cubic Rb₂NaMgF₆ (space group Fm3̄m), Sc(Mg) defect, 1 in 4 by r²SCAN (remark: doubtful) → ΔE_sub -6.44 eV
trigonal CaMg₂PBi (space group P3m1), Bi(P) (q = 0) defect, 45-atom cell, from the pure elements by MACE-MPA-0 (machine-learned potential) → defect formation energy 0.98 eV
orthorhombic Ca₂CdAsSb (space group Cmc2₁), Cu(Cd) defect, 1 in 6 by vdW-DF2 → computed largest energy gap near the Fermi level 0.535 eV, computed energy separation between the highest filled and lowest empty states 0.000 eV
orthorhombic La₂Zn₄GaAl₃ (space group C222), Hf(La) defect, 1 in 6 by PBEsol → average DOS within approximately ±0.4 eV of the Fermi level 0.289 states/eV per atom